DFT results

Fe2Rh3Cu(10-10) slab (P-3m1, no. 164), 7.2-Å-thick slab by r2SCAN meta-GGA (remark: doubtful) -> work function 4.51 eV
BaAu2F12 (P-4m2) by PET-MAD-S 1.6+D3(BJ) (machine-learned potential) -> volume 16.9 Å³/atom